r²SCAN gives ZnPt6Mg (Fm-3m) (remark: doubtful) a density of states within about 0.2 eV of the Fermi energy of 0.881 states/eV per atom. r2SCAN-L predicts that AlInWO6 (P312) has a m_e* of 1.09 m0. HSE gives HfTiRuN3 (I4mm) (on the lattice of HfTiNbN3) a calculated energy band gap of 0.00 eV. r2SCAN+SOC predicts that LaRh2GaGe (I4mm) has a cell volume per atom of 18.8 Å³/atom. r²SCAN predicts that B1 ZrN (applied [001]–[110] shear of +2.25%) has a min. optical phonon freq. at Γ (imag. as negative) of 483.3 1/cm. GGA-PBEsol predicts that RhAl2Au3S6 (C2/m) has a cell volume per atom of 18.7 Å³/atom. optB88-vdW+SOC predicts that Ni4N (Pm-3m) (biaxially strained by -1.2% in the (001) plane) has a density of states within about 0.2 eV of the Fermi energy of 1.563 states/eV per atom, a largest atomic spin magnetic moment of 0.596 μB and a largest orbital moment magnitude on any atom of 0.087 μB. MACE-MPA-0 (machine-learned potential) predicts that LaCoSi3 (Fmm2) has a cell volume per atom of 17.0 Å³/atom. GGA-PBEsol predicts that TaHfO4 (I4_1md) (remark: without LO-TO splitting) has a highest-frequency Γ mode without LO–TO splitting of 678 1/cm. RPA@r2SCAN gives BiNi2In2Sb (P-4m2) a ΔE_mix vs. F-43m InNiSb and F-43m InNiBi of -3.779 meV per atom. HSE predicts that ZrNbCO (P4/mmm) has a density of states within about 0.2 eV of the Fermi energy of 0.310 states/eV per atom and an average electron speed at the Fermi level of 9.151 10⁵ m/s. PBEsol+DMFT predicts that RbCoSe2 (I-4m2) has a maximum long-time d-shell magnetic moment in the paramagnetic phase of 0.438 μB, a maximum instantaneous local moment of a d shell of 1.563 μB and a quasiparticle mass enhancement factor m*/m_b of 1.421. HSE gives Sn7Ge3Pb2 (P3m1) a formation energy from the elements of 0.10 eV atom⁻¹. B1WC predicts that HgMgTe2 (P3m1) has a cell volume per atom of 33.6 Å³/atom. HSE predicts that Nb3Ru4Cu (I4/mmm) (-3.6% biaxial strain in the (001) plane) (remark: doubtful) has a density of states within about 0.2 eV of the Fermi energy of 0.195 states/eV per atom. GGA-PBEsol predicts that Ta2SrBaO6 (P4/mmm) (remark: without LO-TO splitting) has a highest-frequency Γ mode without LO–TO splitting of 667 1/cm. GGA-PBEsol predicts that Rh5Mg (P-62m) has an elastic stiffness coefficient c33 of 387.8 GPa, an elastic stiffness coefficient c44 of 83.30 GPa, a polycrystalline Poisson's ratio ν (Hill average) of 0.300, a polycrystalline longitudinal elastic wave velocity v_l of 5.727 km s⁻¹, a transverse sound velocity v_t of the polycrystalline aggregate of 3.060 km s⁻¹ and a Debye temperature Θ_D from the average sound velocity of 423.5 K. r2SCAN+rVV10+SOC predicts that trigonal BaSi2 (biaxially strained by +1.5% in the (10-10) plane) has a density of states within about 0.2 eV of the Fermi energy of 0.278 states/eV per atom, an average electron speed at the Fermi level of 5.632 10⁵ m/s, a ΔE vs. the undeformed cell of 3.057 meV per atom and an average in-plane stress (tensile positive) of 1.420 GPa. PET-MAD-S 1.6 (machine-learned potential) gives Hg3ZnSe4 (Amm2) (remark: without LO-TO splitting) a highest-frequency Γ mode without LO–TO splitting of 188 1/cm. TASK predicts that Al3PSb2 (Imm2) (+4.5% biaxial strain in the (001) plane, other dimensions held) has a calculated energy band gap of 1.85 eV. DFT-LDA gives Ga2Al2As3Bi (Cmm2) (remark: without LO-TO splitting) a highest-frequency Γ mode without LO–TO splitting of 350 1/cm. HSE gives Ga2BaSb (P4mm) (remark: without LO-TO splitting) a highest-frequency Γ mode without LO–TO splitting of 167 1/cm. r²SCAN gives AgPdHfSi2 (I-4m2) a theoretical density of 9.262 g/cc, a nearest-neighbor distance averaged over all atoms of 2.486 Å, a unit-cell parameter a of 3.876 Å, a c-axis lattice parameter of 10.71 Å and an average of the 8 shortest interatomic distances from the Ag site of 2.612 Å. HSE predicts that LiSrAs (P4/nmm) has a calculated energy band gap of 1.50 eV.